We ran DD-PBE0 on HSE06 geometries on Ca on Al's site next to Ge on Al's site in wurtzite AlN [P63mc] (charge -1, spin 1/2, about C1 symmetry, nucleus: Al with 4 N at 1.83 to 1.90 Å, 3.27 Å from the atom with the most spin) (remark: this charge is never the stable one; the isotropic part lacks core polarization) and found that its isotropic ²⁷Al hyperfine coupling a is 26.6 MHz and its axial ²⁷Al hyperfine coupling b (A∥ = a + 2b) is 2.36 MHz.
When Y on Al's site next to Zn on Al's site in α-Al2O3 [R-3c] (charge +2, spin 3/2, about C1 symmetry, nucleus: Al with 6 O at 1.83 to 2.00 Å, 1.91 Å from the atom with the most spin) is calculated with DD-PBE0 on HSE06 geometries (remark: the ground state is unsure; the isotropic part lacks core polarization), the isotropic ²⁷Al hyperfine coupling a is -8.59 MHz and the axial ²⁷Al hyperfine coupling b (A∥ = a + 2b) is 0.41 MHz.
We ran DD-PBE0 on HSE06 geometries on a nearest-neighbor Al_Si–O_N pair in Si2N2O [Cmc2_1] (charge -1, spin 1/2, about C1 symmetry, nucleus: Al with 2 O at 1.71 to 1.74 Å and 2 N at 1.83 to 1.84 Å, part of the defect, 3.65 Å from the atom with the most spin) (remark: this charge is never the stable one; the isotropic part lacks core polarization) and found that its isotropic ²⁷Al hyperfine coupling a is -0.11 MHz and its axial ²⁷Al hyperfine coupling b (A∥ = a + 2b) is 0.24 MHz.
When a nearest-neighbor Al_Hf–W_Hf pair in monoclinic HfO2 (charge -2, spin 3/2, about C1 symmetry, nucleus: Al with 6 O at 1.86 to 2.18 Å, part of the defect, 3.79 Å from the atom with the most spin) is calculated with r²SCAN on HSE06 geometries (remark: the isotropic part lacks core polarization), the isotropic ²⁷Al hyperfine coupling a is 6.54 MHz and the axial ²⁷Al hyperfine coupling b (A∥ = a + 2b) is 0.49 MHz.
When a nearest-neighbor Al_Zr–Ti_Hf pair in HfZrO4 (hafnium zirconium oxide) [Pc] (polar orthorhombic phase, Hf and Zr in alternate (001) planes, charge -2, spin 1/2, about C1 symmetry, nucleus: Al with 6 O at 1.91 to 2.12 Å, part of the defect, 4.11 Å from the atom with the most spin) is calculated with hybrid DFT (HSE06) (remark: the isotropic part lacks core polarization), the isotropic ²⁷Al hyperfine coupling a is 0.27 MHz and the axial ²⁷Al hyperfine coupling b (A∥ = a + 2b) is 0.30 MHz.
We ran DD-PBE0 on HSE06 geometries on a nearest-neighbor Al_Si–Mg_Si pair in 4H-SiC [P6_3mc] (4H polytype, charge -1, spin 1, on the hexagonal site of Si and the quasi-cubic site of Si, about Cs symmetry, nucleus: Al with 4 C at 1.96 to 1.99 Å, part of the defect, 1.96 Å from the atom with the most spin) (remark: the isotropic part lacks core polarization) and found that its isotropic ²⁷Al hyperfine coupling a is -12.4 MHz and its axial ²⁷Al hyperfine coupling b (A∥ = a + 2b) is 1.58 MHz.